DFT results

crystal & symmetry & case & method & remark & result \\
\hline
diamond cubic Si & Fd-3m & interstitial H next to interstitial O, net spin 0 μB at charge +1 and 1 μB at charge 0 & HSE06 + one-dimensional multiphonon theory & one charge is never the lowest (negative U); from an extrapolated curve; other routes probably dominate; near or past the s-wave limit, so it only shows fast capture; such values missed their lab check badly, and real capture can be far faster & σn(T = 300 K) for direct multiphonon capture of an electron at a defect of charge +1 1.1e-13 cm²; σn(T = 150 K) for direct multiphonon capture of an electron at a defect of charge +1 1.2e-13 cm²; σn(T = 450 K) for direct multiphonon capture of an electron at a defect of charge +1 1.1e-13 cm²; Cn (300 K, direct multiphonon capture, defect charge q = +1 before capture) 2.2e-06 cm³/s; activation energy of the electron capture cross-section near 300 K, charge state +1 0.00 eV \\
monoclinic HfO2 & P21/c & Co on Hf's site, net spin 4 μB at charge +1 and 5 μB at charge 0, in a metastable form at charge +1 & DD-r2SCAN + one-dimensional multiphonon theory with HSE06 coupling & the same atoms are lower as another defect; may be a broken-symmetry spin state; the carrier changes its orbital on the way; the host also self-traps holes; from an extrapolated curve; near or past the s-wave limit, so it only shows fast capture; such values missed their lab check badly, and real capture can be far faster & hole capture cross-section σp at 300 K via direct multiphonon emission, defect charge q = 0 before capture 5.2e-14 cm² \\
monoclinic zirconium dioxide & - & point defect H_i, net spin 1 μB at charge 0 and 0 μB at charge -1, in a metastable form at charge 0 & DD-r2SCAN + one-dimensional multiphonon theory with HSE06 coupling & one charge is never the lowest (negative U); the host also self-traps holes; other routes probably dominate; near or past the s-wave limit, so it only shows fast capture; depends on where the coupling is taken; such values missed their lab check badly, and real capture can be far faster & hole capture cross-section σp at 300 K via direct multiphonon emission, defect charge q = -1 before capture 2e-17 cm² \\
4H-SiC & P63mc & vacancy of Si, on the quasi-cubic site of Si, net spin 3 μB at charge -1 and 2 μB at charge -2, in a metastable form at charge -1 & r2SCAN + one-dimensional multiphonon theory with HSE06 coupling & the carrier changes its orbital on the way; from an extrapolated curve; such values missed their lab check badly, and real capture can be far faster & σn(T = 300 K) for direct multiphonon capture of an electron at a defect of charge -1 3.4e-19 cm² \\
InGaZnO4 (IGZO) & P2/m, No. 10 & point defect Ir_Ga, with its cations ordered, net spin 0 μB at charge +2 and 1 μB at charge +1 & HSE06 + one-dimensional multiphonon theory & such values missed their lab check badly, and real capture can be far faster & hole capture cross-section σp at 300 K via direct multiphonon emission, defect charge q = +1 before capture 1.1e-18 cm²; hole capture cross-section σp at 150 K via direct multiphonon emission, defect charge q = +1 before capture 1.2e-19 cm²; hole capture cross-section σp at 450 K via direct multiphonon emission, defect charge q = +1 before capture 3e-18 cm²; hole trapping coefficient at 300 K via direct multiphonon emission, trap charge state +1 prior to capture 9.2e-12 cm³/s; local Arrhenius activation energy of the cross-section for capturing a hole at charge +1, near 300 K 0.07 eV \\
β-silicon nitride & - & V_Si-V_N pair, on the N site with 3 Si neighbours at a mean 1.73 Å, net spin 0 μB at charge -1 and 1 μB at charge -2, in a metastable form at charge -1 & r2SCAN + one-dimensional multiphonon theory with HSE06 coupling & a lower electronic state was found; one charge is never the lowest (negative U); near or past the s-wave limit, so it only shows fast capture; such values missed their lab check badly, and real capture can be far faster & hole capture cross-section σp at 300 K via direct multiphonon emission, defect charge q = -2 before capture 2.2e-14 cm² \\
α-quartz silicon dioxide & - & point defect Cr_Si, net spin 3 μB at charge -1 and 4 μB at charge -2, in a metastable form at charge -2 & HISS + one-dimensional multiphonon theory with HSE06 coupling & other routes probably dominate; the repulsion is overstated; such values missed their lab check badly, and real capture can be far faster & σn(T = 300 K) for direct multiphonon capture of an electron at a defect of charge -1 7.6e-24 cm² \\
wurtzite GaN & P63mc & Ta on Ga's site, net spin 0 μB at charge +2 and 1 μB at charge +1 & r2SCAN + one-dimensional multiphonon theory with HSE06 coupling & one charge would lose its carrier to a band; from an extrapolated curve; other routes probably dominate; such values missed their lab check badly, and real capture can be far faster & σn(T = 300 K) for direct multiphonon capture of an electron at a defect of charge +2 5.2e-18 cm² \\
β-gallium(III) oxide & C2/m, No. 12 & point defect Mn_Ga, on the Ga site with 6 O neighbours at a mean 2.00 Å, net spin 3 μB at charge +1 and 4 μB at charge 0 & r2SCAN + one-dimensional multiphonon theory with HSE06 coupling & other routes probably dominate; depends on where the coupling is taken; such values missed their lab check badly, and real capture can be far faster & σn(T = 300 K) for direct multiphonon capture of an electron at a defect of charge +1 1.6e-14 cm² \\